Simulation summary

## CsRbBr2Cl4 (R-3m), 1 + 1 superlattice
mTASK results
calculated band gap: 3.7 eV